HSE06 run on hafnium dioxide (HfO2) (Pca21), carbon–carbon complex (CO–CO), charge +1, spin 1/2, on the O site with 4 Hf at a mean 2.18 Å and the O site with 4 Hf at a mean 2.18 Å, about C1 symmetry, nucleus: Hf with 5 O at 2.03 to 2.22 Å and 2 C at 2.23 to 2.26 Å, 2.23 Å from the atom with the most spin (remark: hardly checked against measurements for such a metal; the electron may be partly the host's own; the orbital term is left out, and may be large; the isotropic part lacks core polarization) finished: smallest-magnitude principal value of the ¹⁷⁷Hf hyperfine tensor = -7.93 MHz, intermediate-magnitude principal value of the ¹⁷⁷Hf hyperfine tensor = -32.7 MHz, principal component of A(¹⁷⁷Hf) with the largest absolute value = -40.5 MHz